gas-phase dissociation HfF4(NMe3) → HfF3(NMe3) + F; B2GP-PLYP-D3(BJ)//ωB97X-D3(BJ) (remark: not checked against measurements); dissociation energy at 0 K 7.07 eV
hafnon (hafnium silicate), fluorine-for-oxygen substitution, defect charge of +1; r2SCAN; 2-atom average of the O net atomic charge (Bader) at 2.9 Å from the defect center -1.48 e; 2-atom average of the O net atomic charge (Bader) at 3.1 Å from the defect center -1.48 e; Bader charge of one Si atom 3.2 Å from the defect center 3.19 e; Bader charge of one O atom 3.3 Å from the defect center -1.48 e; Bader charge of one O atom 4.2 Å from the defect center -1.46 e; Bader charge of one O atom 4.3 Å from the defect center -1.47 e